Computed values

formula & space group & case & functional & remark & result \\
\hline
CsCuCdSe2 & Cmme, #67 & I atom occupying a Se lattice site (ISe), 1 in 12 & DFT (r2SCAN) & doubtful: the moment doesn't fit the electron count, so bands are partly filled on this k-mesh & net μ_spin per cell 0.835 Bohr magnetons; largest atomic spin magnetic moment 0.103 Bohr magnetons \\
wurtzite-derived beryllium silicon nitride & - & Bi atom occupying a Be lattice site (BiBe), 1 in 8 & optB88-vdW & - & net μ_spin per cell 0.985 Bohr magnetons; largest atomic spin magnetic moment 0.339 Bohr magnetons \\
CrTi3C3N & Cm & neutral N vacancy, 32-atom cell & HISS & - & net μ_spin per cell 0.271 Bohr magnetons; largest atomic spin magnetic moment 2.312 Bohr magnetons \\
Y3In3TiS8 & R-3m, #166 & neutral antisite Ti on the In sublattice (TiIn), 30-atom cell & DFT (PBEsol) & doubtful: the moment doesn't fit the electron count, so bands are partly filled on this k-mesh & net μ_spin per cell 2.556 Bohr magnetons; largest atomic spin magnetic moment 1.475 Bohr magnetons \\
Al8P5Sb3 & Amm2 & neutral Sb vacancy (site 1 of 2), 32-atom cell & rSCAN & - & net μ_spin per cell 1 Bohr magnetons; largest atomic spin magnetic moment 0.085 Bohr magnetons \\
SnSb2Te4 & R-3m, #166 & Ti atom occupying a Sb lattice site (TiSb), 1 in 8 & MVS & - & net μ_spin per cell 1 Bohr magnetons; largest atomic spin magnetic moment 0.992 Bohr magnetons \\
hafnium disulphide & - & Nb atom occupying a Hf lattice site (NbHf) in a sheet, 1 in 16 & TM & - & net μ_spin per cell 1 Bohr magnetons; largest atomic spin magnetic moment 0.518 Bohr magnetons \\
Y3Sc3In2N8 & Pm & neutral In vacancy (site 2 of 2), 32-atom cell & DFT (PBEsol) & doubtful: the moment doesn't fit the electron count, so bands are partly filled on this k-mesh & net μ_spin per cell 1.169 Bohr magnetons; largest atomic spin magnetic moment 0.201 Bohr magnetons \\
Ga3AlP3Sb & Pmm2 & neutral Ga-on-Sb antisite, 32-atom cell & optPBE-vdW & doubtful: the moment doesn't fit the electron count, so bands are partly filled on this k-mesh & net μ_spin per cell 0.664 Bohr magnetons; largest atomic spin magnetic moment 0.079 Bohr magnetons \\
stannite-type Cu2CdSnTe4 & - & Pb atom occupying a Cd lattice site (PbCd), 1 in 4 & DFT (r2SCAN) & - & net μ_spin per cell 0.000 Bohr magnetons; largest atomic spin magnetic moment 0.000 Bohr magnetons \\
Fe2NiTe2 & - & Ga atom occupying a Fe lattice site (GaFe) in a sheet, 1 in 8 & DFT (r2SCAN) & doubtful & net μ_spin per cell 24.74 Bohr magnetons \\
zinc orthogermanate & I4_1/amd, #141 & Bi atom occupying a Ge lattice site (BiGe), 1 in 4 & WC & doubtful & net μ_spin per cell 0.375 Bohr magnetons; largest atomic spin magnetic moment 0.063 Bohr magnetons \\
Mg2SiO4 & P-3m1 & Zr substituting for Mg (site 1 of 2), 1 in 8 & mBJ & - & net μ_spin per cell 2 Bohr magnetons; largest atomic spin magnetic moment 1.405 Bohr magnetons \\
SrCaGa4O8 & Imm2 & neutral F interstitial, 28-atom cell & OFR2 & - & net μ_spin per cell 0.999 Bohr magnetons; largest atomic spin magnetic moment 0.632 Bohr magnetons \\
NaC2O2 & P2_1/c, #14 & neutral Na vacancy (VNa), 40-atom cell & r2SCAN+D4 & - & net μ_spin per cell 0.989 Bohr magnetons; largest atomic spin magnetic moment 0.077 Bohr magnetons \\
lithium niobite & P6_3/mmc, #194 & Ir atom occupying a Li lattice site (IrLi), 5.56% Ir & DFT (r2SCAN) & - & net μ_spin per cell 2 Bohr magnetons; largest atomic spin magnetic moment 1.398 Bohr magnetons \\